{"formula": "gaseous W(CO)3(PH3)", "case": "name: tricarbonyl(phosphine)tungsten", "xc": "ωB97X-D3(BJ)", "Hirshfeld charge on the W atom [e]": 0.22, "least positive Hirshfeld charge on one carbonyl ligand [e]": -0.16, "most positive Hirshfeld charge on one carbonyl ligand [e]": -0.09, "Hirshfeld charge on the phosphine ligand [e]": 0.21}
{"formula": "Sc substituting for Al paired with an N vacancy at the 180° domain wall on (21-30) in wurtzite AlN", "case": "array of kinks spaced 2.5 cells apart on an IDB*, wall moves as the kinks move, defect of charge +1 with its members at (0.333, 0.667, 0) and (-0.333, 0.333, 0) of the non-polar parent cell, wall area 82 Å²/defect", "xc": "LDA on r2SCAN+rVV10 geometries", "remark": "not checked against measurements; uncorrected for its images' field, which can attract the wall", "highest overall climb for the wall to pass the defect (easier direction) [eV]": 1.337, "highest overall climb for the wall to pass the defect (harder direction) [eV]": 1.357}
{"formula": "[Al(H3SiO4)2(H2O)4]⁺ dissolved in water", "case": "octahedral, singlet, ligand bound by 2 O, protonated at O ×6; ligand, in any protonation state: silicate", "xc": "ωB97M-V/SMD//B3LYP-D4 with no outer waters", "HOMO energy [eV]": -11.207, "LUMO energy (may be a diffuse state) [eV]": 0.349, "continuum solvation energy [kJ/mol]": -325.3, "dipole moment (about the center of mass) [D]": 3.22}
{"formula": "gaseous PbCl2", "case": "name: lead dichloride", "xc": "binary-encounter-Bethe (BEB) theory on Hartree-Fock orbitals with an ωB97M-V threshold", "remark": "not checked against measurements; too low, as an outer core shell is left out", "total electron-impact ionization cross section at 100 eV [Å²]": 9.80, "total electron-impact ionization cross section at 200 eV [Å²]": 7.33, "total electron-impact ionization cross section at 500 eV [Å²]": 4.10, "total electron-impact ionization cross section at 1000 eV [Å²]": 2.43}
{"formula": "hydroxylated (-111) surface of monoclinic HfO2 with 2.3 terminal and 2.3 bridging OH groups per nm²", "case": "C atom (in C13H17Hf; bonded to 3 H and C; one of 2 alike) of the adsorbed product of the step O-H* + Hf(MeCp)2Me(OMe) → O-Hf(MeCp)2Me* + MeOH, adsorption density 0.76 nm⁻²", "xc": "r2SCAN+rVV10", "remark": "the product may have lower forms", "shortest bond length C-H [Å]": 1.09, "longest bond length C-H [Å]": 1.10, "bond length C-C [Å]": 1.49, "height above the adsorbate-free surface's top heavy atom [Å]": 1.2}
{"formula": "gas-phase dissociation BiMe → Bi + CH3", "xc": "B2GP-PLYP-D3(BJ)//ωB97X-D3(BJ)", "remark": "not checked against measurements", "bond dissociation energy at 0 K [eV]": 1.73}
{"formula": "a-InGaZnO4 obtained at a quenching rate of 3 K ps⁻¹", "case": "In atom (bonded to 5 O; 3.74 Å from the defect) at interstitial H (charge -1; as H on metal; nearest metals In at 1.7 Å, Zn at 2.5 Å, Ga at 2.7 Å, Ga at 2.7 Å and Ga at 3.6 Å)", "xc": "r2SCAN", "remark": "not checked against measurements; a learned potential made the glass; usually not the lowest form at this charge; includes a lasting rearrangement of the glass; without the cell's charged background, about 0.2 eV higher per unit of positive charge; with the core hole its sign may differ", "initial-state In 1s binding-energy shift (relative to its element's mean in the defect-free film) [eV]": -0.02, "initial-state In 1s binding-energy shift (relative to the same atom without the defect) [eV]": 0.00}
{"formula": "gaseous ScMe", "case": "name: methylscandium", "xc": "ωB97M-V//ωB97X-D3(BJ)", "remark": "spin-contaminated; not a one-electron transition, so may not be a spectrum's first strong band", "Sc 4s share of the orbital emptied by vertical ionization [%]": 68, "Sc 3d share of the orbital emptied by vertical ionization [%]": 22, "share of the orbital emptied by vertical ionization that lies outside the free atoms' occupied shells [%]": 10, "root-mean-square radius of the orbital emptied by vertical ionization [Å]": 1.9}
{"formula": "Pca2₁ HfO2 with 12.5% Y on cation sites and 6.25% F on anion sites", "case": "zero stress, single Hf28Y4O60F4 SQS, single domain, axis 1 ∥ long axis, axis 3 ∥ P (fluorite reference)", "xc": "PBEsol", "remark": "not checked against measurements", "elastic constant C44 [GPa]": 82, "elastic constant C55 [GPa]": 84, "elastic constant C66 [GPa]": 117}
{"formula": "1-dimethylamino-2-propanol adsorbed on bare Cu(111)", "case": "coverage 1.14 per nm², intact", "xc": "r2SCAN+rVV10", "remark": "this method missed its lab check", "adsorption energy (negative if bound) [eV]": -1.05}
{"formula": "*MoO(OH)Cl → *MoOCl + *OH on β-Mo2N(001) (Mo/N-terminated)", "xc": "harmonic transition-state theory on rev-vdW-DF2", "remark": "this method missed its lab check on barriers", "log10 of the forward rate constant in s⁻¹ (200 °C)": 6.6, "log10 of the forward rate constant in s⁻¹ (300 °C)": 7.7, "log10 of the forward rate constant in s⁻¹ (400 °C)": 8.4, "log10 of the backward rate constant in s⁻¹ (300 °C, per site at unit coverages)": 9.2}
{"formula": "hexagonal GaP (gallium phosphide)", "sg": "P6_3mc", "case": "γ-line for a rigid shift of 1/3[-12-10] on the (10-10) plane, interlayer distance across the slip plane: 2.22 Å", "xc": "HSE06 on r2SCAN geometries", "remark": "not checked against measurements", "unstable stacking fault energy (relaxed only along the normal) [mJ/m²]": 1522}
{"formula": "cubic IrAl", "sg": "Pm-3m", "case": "freestanding 0.85 nm thick membrane with (110) surface orientation, made, 4-layer slab at 300 K, current in the [001] direction, from site projections within atomic spheres", "xc": "r2SCAN", "share of the ballistic conductance (layer 1 from the top, Al/Ir) [%]": 29.5, "share of the ballistic conductance (layer 2 from the top, Al/Ir) [%]": 20.5}
{"formula": "Cu in place of one Ni atom in the top plane of the ferromagnetic Ni(100) surface", "xc": "rev-vdW-DF2", "height of Cu above the clean surface's top atoms [Å]": 0.12, "displacement of Cu from the lattice site [Å]": 0.12, "distance from Cu to the nearest Ni [Å]": 2.49, "Bader charge of Cu [e]": 0.02, "change in the slab's magnetic moment [μB]": -0.9, "largest displacement of a host atom [Å]": 0.02}
{"formula": "cubic Si (silicon)", "sg": "Fd-3m", "case": "compressive loading in the [111] direction, uniaxial stress state", "xc": "r2SCAN", "true compressive stress (at 21% compressive strain) [GPa]": 30.5, "true compressive stress (at 22% compressive strain) [GPa]": 30.2}
{"formula": "gaseous [Au(Me-amd)]2", "case": "Me-amd: N,N'-dimethylacetamidinato", "xc": "PBE0-D3(BJ)", "Au-N distance (centre to ligand) [Å]": 2.029, "intrinsic atomic orbital charge on the central Au [e]": 0.37, "Bader charge on the central Au [e]": 0.33, "distance between the two central atoms [Å]": 2.678}